Calculated properties

r2SCAN gives LaZn2 (space group Fd-3m) a N(EF) of 0.41 per eV per atom. r2SCAN shifted to the HSE06 gap + spin-orbit coupling gives K2UO2S2 (space group C2/m) a long-wavelength refractive index of 2.06, a high-frequency dielectric constant ε∞ of 4.26, an index of refraction at 589 nm of 2.26, a birefringence Δn at long wavelengths of 0.356, a birefringence (λ = 589 nm) of 0.627 and a direct absorption onset at α = 1 μm⁻¹ of 2.39 eV. r2SCAN predicts that the 193Ir Mössbauer spectrum of Sr2MgIr4Ge3 (space group P-4m2) has a site-averaged isomer shift δIS (rel. to Ir metal) of 0.30 mm/s. r2SCAN predicts that UMnAl2 (space group Cmcm) has a N(EF) of 0.87 per eV per atom. r2SCAN gives CrNpOS2 (space group C2/m) an ωp of 0.20 eV, a √⟨v_F²⟩ of 1.24 ×10⁵ m/s, a smallest intraband plasma frequency of 0.13 eV, a highest plasma frequency ωp in any direction of 0.25 eV and a current spin polarisation P of 100 %. r2SCAN gives Co3Ni (space group P4/mmm) an absorption cross section per unit volume of a small sphere in water from 400 to 700 nm of 14 μm²/μm³ and an absorption cross section per unit volume of a small sphere in water from 700 to 1350 nm of 3.5 μm²/μm³. r2SCAN gives BaPt2Ge2 (space group Cmcm) (remark: metallic, and in good metals electrons carry most of the heat) a B/G ratio of 2.55, a vl of 3.18 km/s, a transverse elastic wave velocity vt of 1.61 km/s, an average sound velocity of 1.81 km/s, a Debye temperature (ΘD) of 189 K and an amorphous limit of the lattice thermal conductivity of 0.44 W/(m K). r2SCAN+rVV10 predicts that Pb5SnBr12 (space group C2/m) has a hole density-of-states effective mass of 3.3 m_0, a valence-band effective DOS at room temperature of 1.5e+20 cm⁻³ and an energy separation between the two highest valence bands of 0.48 eV. r2SCAN predicts that NbV4W5 (space group P4/mmm) has a cell volume per atom of 15 Å^3/atom. r2SCAN gives ErPd2Si (space group Pnma) an unscreened intraband plasma energy of 2.54 eV, a minimum unscreened plasma energy over polarizations of 2.06 eV, a lowest volume plasmon energy Ep of 15.63 eV, a solar absorptivity of the opaque material of 46 %, a visible transmittance T_vis at a film thickness of 10 nm of 24 % and an energy width ΔE of the hyperbolic window of 0.00 eV. r2SCAN gives ScPt2Si3 (space group C2/m) an unscreened intraband plasma energy of 3.63 eV, a minimum unscreened plasma energy over polarizations of 2.27 eV, a lowest volume plasmon energy Ep of 19.54 eV, a solar absorptivity of the opaque material of 47 %, a visible transmittance T_vis at a film thickness of 10 nm of 23 % and an energy width ΔE of the hyperbolic window of 0.00 eV. r2SCAN shifted to the HSE06 gap gives BaNbF6 (space group R-3m) a n(E ⊥ c) at 589 nm of 1.62 and a refractive index n in the crystallographic c direction at λ = 589 nm of 1.64.